Formula  Space group  System  Theory  DOS within ~0.2 eV of EF [states/eV per atom]  Spin polarisation near the Fermi level [%]  Maximum local spin moment [μ_B]
Co₃Ni₃Cd₂C₂  P4mm  (110) biaxial strain, ε = +1.5%  TPSS  0.738  16.92  0.967
FeCo₃PdNi₃  P4̄m2  +1.2% uniaxial strain parallel to [001]  GGA-PBEsol  1.128  -69.76  2.586